crystal & symmetry & case & theory & remark & V/N [A^3/atom] \\
\hline
SrCo2Ge2 & I4/mmm & - & SevenNet-0 (machine-learned potential) & - & 18.0 \\
Al2S3 & Cc, monoclinic & - & SOGGA & - & 20.9 \\
RbBaP & P63/mmc, hexagonal & - & r2SCAN & - & 32.8 \\
BiCuSeO & P4/nmm, tetragonal & under an applied pressure of 3 GPa & PET-OMAD-S (machine-learned potential) & - & 16.3 \\
Al4Se3S & Cm, monoclinic & - & r2SCAN+D4 & - & 24.3 \\
Ca4AsS2Cl & I4/mmm, tetragonal & - & WC & - & 23.6 \\
SnPbSi2Se6 & P312 & - & r2SCAN+rVV10 & - & 27.1 \\
Au2ZnSiS4 & I-4, tetragonal & - & r2SCAN & - & 20.4 \\
ScRhTe & F-43m & - & PBEsol & - & 20.1 \\
EuSn2 & P-3m1 & - & HISS & doubtful: it relaxed to a cell whose proportions differ from the given one's by over 8% & 32.0 \\
Hf2Ti2CN3 & P3m1, trigonal & - & HISS & - & 10.6 \\
TaNb2Al & P4/mmm, tetragonal & - & PET-OMAD-S (machine-learned potential) & - & 17.2 \\